DFT results

Task: estimate the DFT (PBEsol) result for the band of the C-H stretch of CH3 bonded to N (one mode per cell) at the reacting site after the step O-H* + SiMe3(NMe2) → O-SiMe2(NMe2)* + CH4 on OH-terminated amorphous SiO₂ (4.1 OH nm⁻²) (lateral cell size 1.5 nm²) (remark: such values missed their lab check in r2SCAN+rVV10; one small patch, and a learned potential made the glass; the product may have lower forms).
Answer: harmonic wavenumber 3004 cm-1